{"formula": "alpha-Sn", "sg": "Fd-3m", "case": "-1% biaxial strain in the (110) plane", "xc": "hybrid DFT (HSE06)", "calculated band gap [eV]": 0.00, "measured": "unstrained Sn (α, Fd-3m): band gap 0.0 eV (300 K)"}
{"formula": "Mg2CdZn3Se6", "sg": "No. 156", "xc": "hybrid DFT (HSE06)", "calculated band gap [eV]": 2.31}
{"formula": "GaAl2P2Sb", "sg": "No. 119", "case": "ε = -3.6% along [001], all other strain components zero", "xc": "DFT (r2SCAN)", "calculated band gap [eV]": 1.14}
{"formula": "Ga3AlN3As", "sg": "No. 156", "case": "sheared by +1.2% between the [1-100] and [11-20] axes", "xc": "HISS+SOC", "calculated band gap [eV]": 0.00}